{"formula": "SiC", "sg": "P63mc, hexagonal", "case": "wurtzite phase, under pure shear stress on the (0001) plane in the [1-100] direction", "xc": "RPBE", "true shear stress at a shear strain of 1.4% [GPa]": 2.10, "true shear stress at a shear strain of 3.5% [GPa]": 5.22, "true shear stress at a shear strain of 7% [GPa]": 10.3, "true shear stress at a shear strain of 10.5% [GPa]": 15.1, "true shear stress at a shear strain of 14% [GPa]": 19.4, "true shear stress at a shear strain of 17.5% [GPa]": 23.3}
{"formula": "SrF2", "sg": "Fm-3m", "case": "fluorite-type structure, in shear on (001) along [100], other stresses relaxed", "xc": "RPBE", "true shear stress at a shear strain of 1.4% [GPa]": 0.33, "true shear stress at a shear strain of 3.5% [GPa]": 0.81, "true shear stress at a shear strain of 7% [GPa]": 1.62, "true shear stress at a shear strain of 10.5% [GPa]": 2.41, "true shear stress at a shear strain of 14% [GPa]": 3.18, "true shear stress at a shear strain of 17.5% [GPa]": 3.91}
{"formula": "TiAl", "sg": "P4/mmm", "case": "L10 structure, in shear on (111) along [1-10], other stresses relaxed", "xc": "RPBE", "true shear stress at a shear strain of 1.4% [GPa]": 0.72, "true shear stress at a shear strain of 3.5% [GPa]": 1.72, "true shear stress at a shear strain of 7% [GPa]": 3.21, "true shear stress at a shear strain of 10.5% [GPa]": 4.69, "true shear stress at a shear strain of 14% [GPa]": 5.96, "true shear stress at a shear strain of 17.5% [GPa]": 6.81}
{"formula": "Ni", "sg": "Fm-3m, cubic", "case": "pure shear stress on the (111) plane in the [-1-12] direction", "xc": "PBEsol", "true shear stress at a shear strain of 1.4% [GPa]": 1.22, "true shear stress at a shear strain of 3.5% [GPa]": 3.20, "true shear stress at a shear strain of 7% [GPa]": 6.70, "true shear stress at a shear strain of 10.5% [GPa]": 10.1, "true shear stress at a shear strain of 14% [GPa]": 13.2}
{"formula": "CaO", "sg": "Fm-3m", "case": "in shear on (110) along [1-10], other stresses relaxed", "xc": "PBEsol", "true shear stress at a shear strain of 1.4% [GPa]": 1.18, "true shear stress at a shear strain of 3.5% [GPa]": 2.92, "true shear stress at a shear strain of 7% [GPa]": 5.61, "true shear stress at a shear strain of 10.5% [GPa]": 7.91}
{"formula": "Al3Ni", "sg": "Pnma, orthorhombic", "case": "cementite-type structure, axes c < a < b, in shear on (010) along [001], other stresses relaxed", "xc": "RPBE", "true shear stress at a shear strain of 1.4% [GPa]": 1.12, "true shear stress at a shear strain of 3.5% [GPa]": 2.76, "true shear stress at a shear strain of 7% [GPa]": 5.06, "true shear stress at a shear strain of 10.5% [GPa]": 6.54, "true shear stress at a shear strain of 14% [GPa]": 7.65, "true shear stress at a shear strain of 17.5% [GPa]": 7.79}
{"formula": "ZnO", "sg": "P63mc", "case": "wurtzite structure, under a constant hydrostatic tension of 2 GPa, in shear on (0001) along [1-100], other stresses relaxed, stress and strain counted from the hydrostatic state", "xc": "RPBE", "true shear stress at a shear strain of 21% [GPa]": 6.87, "true shear stress at a shear strain of 24.5% [GPa]": 7.59, "true shear stress at a shear strain of 28% [GPa]": 8.15, "true shear stress at a shear strain of 31.5% [GPa]": 8.53, "true shear stress at a shear strain of 33.6% [GPa]": 8.62, "true shear stress at a shear strain of 35% [GPa]": 8.62}
{"formula": "PdSi", "sg": "Pnma, orthorhombic", "case": "MnP-type phase, lattice parameters b < a < c, shear deformation in the (001)[010] system with relaxation of the other stresses", "xc": "PBEsol", "remark": "the structure may change to another form before the highest stress; past the first instability in r2SCAN", "true shear stress at a shear strain of 17.5% [GPa]": 7.18, "true shear stress at a shear strain of 19.2% [GPa]": 7.28, "true shear stress at a shear strain of 21% [GPa]": 7.63, "true shear stress at a shear strain of 24.5% [GPa]": 8.51, "true shear stress at a shear strain of 26.2% [GPa]": 8.78, "true shear stress at a shear strain of 28% [GPa]": 8.71}
{"formula": "TiSi2", "sg": "Cmcm, orthorhombic", "case": "C49 structure with a < c < b, shear stress on (001) along [100] only, all other components zero", "xc": "RPBE", "remark": "past the first instability in r2SCAN", "true shear stress at a shear strain of 17.5% [GPa]": 16.1, "true shear stress at a shear strain of 21% [GPa]": 16.2, "true shear stress at a shear strain of 24.5% [GPa]": 16.0, "true shear stress at a shear strain of 28% [GPa]": 15.2}
{"formula": "AlSb", "sg": "F-43m, cubic", "case": "pure shear stress on the (111) plane in the [11-2] direction", "xc": "PBEsol", "true shear stress at a shear strain of 21% [GPa]": 3.13, "true shear stress at a shear strain of 24.5% [GPa]": 3.22, "true shear stress at a shear strain of 28% [GPa]": 3.22, "true shear stress at a shear strain of 31.5% [GPa]": 3.12}
{"formula": "MgAl2O4", "sg": "Fd-3m", "case": "spinel structure, in shear on (111) along [-1-12], other stresses relaxed", "xc": "RPBE", "true shear stress at a shear strain of 21% [GPa]": 14.9}
{"formula": "Ru2Al3", "sg": "I4/mmm", "case": "Os2Al3-type structure, in shear on (001) along [010], other stresses relaxed", "xc": "RPBE", "true shear stress at a shear strain of 1.4% [GPa]": 1.50, "true shear stress at a shear strain of 3.5% [GPa]": 3.73, "true shear stress at a shear strain of 7% [GPa]": 7.27, "true shear stress at a shear strain of 10.5% [GPa]": 10.4, "true shear stress at a shear strain of 14% [GPa]": 12.9, "true shear stress at a shear strain of 17.5% [GPa]": 13.9}